formula & space group & functional & result \\
\hline
cesium tin sulfide CsSnS3 & P-1, triclinic & r2SCAN+rVV10 & hole polaron level above the VBM 1.03 eV; self-trapping energy E_ST of a hole 0.436 eV \\
calcium zinc fluoride CaZnF4 & I41/a, tetragonal & r²SCAN & hole polaron level above the VBM 4.54 eV; self-trapping energy E_ST of a hole 1.549 eV \\
olivine LiMgAsO4 & - & r²SCAN & hole polaron level above the VBM 2.07 eV; self-trapping energy E_ST of a hole 0.763 eV \\
MgAl2SiN4 & I-42m, tetragonal & r²SCAN & hole polaron level above the VBM 1.10 eV; self-trapping energy E_ST of a hole 0.36 eV \\
Ge3SiO8 & P3221, trigonal & r²SCAN & hole polaron level above the VBM 2.07 eV; self-trapping energy E_ST of a hole 0.808 eV \\
Ruddlesden-Popper Ba2ZrO4 & I4/mmm & r²SCAN & hole polaron level above the VBM 1.52 eV; self-trapping energy E_ST of a hole 0.50 eV; depth of the small hole polaron state localised on oxygen 1.52 eV \\
C6H5O4N2F & P21/c & r2SCAN+rVV10 & hole polaron level above the VBM 1.17 eV; self-trapping energy E_ST of a hole 0.508 eV \\
praseodymium tantalum oxide PrTaO4 & P21/c, monoclinic & r²SCAN & hole polaron level above the VBM 1.91 eV; self-trapping energy E_ST of a hole 0.67 eV \\